We ran r2SCAN+rVV10 on polar o-HfO2 with 3.12% of the cations replaced by Ba and 1.56% of the O sites left vacant as compensation ((111) film, ε_xx = ε_yy = -2%, single SQS cell (Hf31BaO63)) and found that its mean Born effective charge of Ba is 2.88 e, its mean Born effective charge of Hf is 5.19 e and its mean Born effective charge of O is -2.60 e.